Calculated properties

## K2HgGeBr6 (R3)
r2SCAN+rVV10 results
number of 3p electrons per potassium atom in filled states: 6.0
centroid of the occupied K 3p PDOS (E_VBM = 0): -13.16 eV
number of 5d electrons per mercury atom in filled states: 10
centroid of the occupied Hg 5d PDOS (E_VBM = 0): -6.51 eV
number of 4s electrons per germanium atom in filled states: 1.9
centroid of the occupied Ge 4s PDOS (E_VBM = 0): -6.51 eV

## CrFe5Al4 (P4/mmm)
r2SCAN meta-GGA results
nearest-neighbour bond length d(Cr–Fe): 2.45 angstrom
nearest-neighbour bond length d(Fe–Al): 2.48 angstrom

## ScRu2Si2 (Pbcm)
r2SCAN meta-GGA results
E_f: -0.86 eV per atom

## Na3GeSe3 (P2_1/c)
r2SCAN+rVV10 shifted to the HSE06 gap results
RI at 589 nm (vibration direction 10° from a): 2.34
refractive index at 589 nm approximately along c*: 2.41
index of refraction along b at a wavelength of 589 nm: 2.42

## WNi5Ir6 (Immm)
r2SCAN meta-GGA results
magnetic polarization J: 0.11 T
spin polarization P at the Fermi energy: -14 %

## LaRhIrAl5 (Imm2)
r2SCAN meta-GGA results
unscreened free-carrier plasma energy ħω_p: 4.77 eV
minimum unscreened ħω_p over polarizations: 3.69 eV
lowest plasmon energy: 15.25 eV
negative of the ratio of the real to the imaginary part of the permittivity at 633 nm: 0.26
solar absorptance of an opaque sample: 39 %
daylight transmittance of a 10 nm film: 29 %

## KErS2 (R-3m)
r2SCAN+rVV10 results
electric field gradient (EFG) Vzz at potassium nuclei: -2.03 ×10²¹ V/m²
EFG asymmetry parameter η at the K site: 0.00
K NQCC (absolute value): 2.95 MHz
position of the highest-frequency peak in the potassium NQR spectrum: 1.48 MHz
electric field gradient (EFG) Vzz at sulfur nuclei: -0.107 ×10²¹ V/m²
EFG asymmetry parameter η at the S site: 0.00

## La2Ag5Zn3 (Ibam)
r2SCAN meta-GGA results
La 5d partial density of states at the Fermi level per eV per La atom: 1.13
La 4f partial density of states at the Fermi level per eV per La atom: 0.13
Ag 4d partial density of states at the Fermi level per eV per Ag atom: 0.041
Zn 3d partial density of states at the Fermi level per eV per Zn atom: 0.006